Calculations on HF-covered rutile SnO$_{2}$(110) (4.7 HF/nm², initially bare) (1.29 nm² cell) with r²SCAN+rVV10 (remark: from a provisional projection; sensitive to the slab's thickness) yield an initial-state average ICOHP of the back bonds to O left unbroken, for surface Sn that gains 1 added F neighbours of -5.00 eV and a mean ICOHP per intact Sn–O back bond in the modified surface, surface Sn carrying 1 added F of -4.56 eV.